Calculated properties

Compound	Space group	System	Method	Result
rhombohedral SrMn(CO3)2	No. 148	-	r²SCAN+U	volume 12.1 Å³/atom
cubic Ti2CrGe (titanium chromium germanide)	No. 216	-	r2SCAN	formation energy -0.34 eV/atom
α-V2O5	Pmmn	-	r²SCAN+rVV10	shear modulus 39.8 GPa; Young's modulus 102 GPa
trigonal CaZr5C3 (calcium zirconium carbide)	No. 147	-	r2SCAN	formation energy -0.67 eV/atom
LuCoB2O6	P-1	-	r²SCAN+U	calculated band gap 2.13 eV
Sr5P2O2	Pbam	-	r2SCAN	volume 24.6 Å³/atom
rhombohedral Y3NiHfN5 (yttrium nickel hafnium nitride)	No. 160	-	r2SCAN	formation energy -1.35 eV/atom
HoOsIr2B	P4/mmm	-	r2SCAN	density 17.06 g/cm³; states at Fermi level 0.291 per eV per atom
monoclinic WMo2O7 (tungsten molybdenum oxide)	No. 4	-	r²SCAN+rVV10	volume 11.4 Å³/atom
β-berlinite (aluminum phosphate)	-	(10-12) surface	r2SCAN	surface energy 1.22 J/m2
rhombohedral Na2Hg3Ge2 (sodium mercury germanide)	No. 166	-	r2SCAN	volume 32.6 Å³/atom
monoclinic Ti16Os3Cu3Te2 (titanium osmium copper telluride)	No. 12	-	HSE06+D3	calculated band gap 0.00 eV
triclinic ScMoO3 (scandium molybdenum oxide)	No. 2	-	HSE06	calculated least direct gap 2.79 eV; density 5.42 g/cm³
orthorhombic mercury(II) metavanadate (HgV2O6)	No. 60	-	r2SCAN	formation energy -2.02 eV/atom
orthorhombic MnScThO5 (manganese scandium thorium oxide)	No. 55	-	r²SCAN+U	volume 12.6 Å³/atom
NiSi2O5	P1	-	r²SCAN+U	largest atomic moment 1.67 μB; magnetisation 0.00 T; lead of parallel spins over the best other order -55 meV per magnetic atom
FeTaO4	Cm	(021) surface	r2SCAN	surface energy 0.82 J/m2
orthorhombic WMo2N3 (tungsten molybdenum nitride)	No. 38	-	r2SCAN	formation energy -0.51 eV/atom
TaC2O6	P-3	-	r²SCAN+rVV10	magnetic moment 0.00 μB/atom
orthorhombic Pb2InGaTe5 (lead indium gallium telluride)	No. 33	-	r²SCAN+rVV10	volume 35.0 Å³/atom
trigonal CsMnIrH6 (cesium manganese iridium hydride)	No. 149	-	r2SCAN	density 4.97 g/cm³; energy above competing phases -36 meV/atom; cohesive energy 3.10 eV/atom
cubic Ta-Os compound TaOs3	No. 221	-	r2SCAN	formation energy -0.15 eV/atom
triclinic Ca2Ge2O6(O2)	No. 2	-	r2SCAN	formation energy -2.04 eV/atom
orthorhombic NaTaWN4 (sodium tantalum tungsten nitride)	No. 20	-	r2SCAN	magnetic moment 0.00 μB/atom